Calculated properties

SnPtS4 (P2/m), sheet, 1 layer | vdW-DF-cx | valence band maximum below the vacuum level 6.16 eV